First-principles data

Within r²SCAN, FeSi-type RuSi is found to have a shear modulus (VRH average) of 112.4 GPa, a Hill-averaged Young's modulus of 288.5 GPa, a C11 of 321.2 GPa, a C12 of 172.3 GPa and a C44 of 148.2 GPa.
Within Stillinger-Weber (force field), zinc-blende CdS [F-43m] (-1.5% biaxial strain in the (001) plane, other dimensions held) is found to have a strain energy E_s of 5.207 meV per atom and an average of the two in-plane principal stresses (tension taken as positive) of -2.303 GPa.
MnB2 [P6/mmm] was studied in r²SCAN (remark: not the ground state), where its average DOS within approximately ±0.2 eV of the Fermi level equals 0.413 states/eV per atom, its Fermi velocity averaged over the Fermi surface equals 3.454 10⁵ m/s, its spin polarisation of the electronic states near the Fermi level equals 48.21 % and its maximum spin magnetic moment on a single atom equals 2.846 Bohr magnetons. When it is measured, the ordered moment is 2.6 μB (for Mn, 77 K).
Within rev-vdW-DF2, ordered Hf0.5Ti0.5S2 [P3m1] is found to have a theoretical energy gap of 0.33 eV.